{"compound": "scandium aluminum chromium oxide ScAlCr2O6", "space_group": "#146", "method": "r2SCAN+U", "me* in the ab plane [m_0]": 2.3, "c-axis electron effective mass [m_0]": 3.1}
{"compound": "C3H8N10O4", "space_group": "P-1", "method": "r2SCAN+rVV10", "me* at 10° from b [m_0]": 2.8, "electron effective mass along a [m_0]": 6.6}
{"compound": "C11H12ClF3N2O2RuS", "space_group": "P-1", "method": "r2SCAN+rVV10", "electron effective mass at 11° from [110] [m_0]": 6.5, "electron effective mass at 21° from [1−10] [m_0]": 13, "electron effective mass along a direction 8° from the reciprocal axis c* [m_0]": 35}
{"compound": "Cs3Rb3VBr8", "space_group": "R-3m", "method": "r2SCAN+U+rVV10", "me* in the ab plane [m_0]": 0.48, "c-axis electron effective mass [m_0]": 0.49}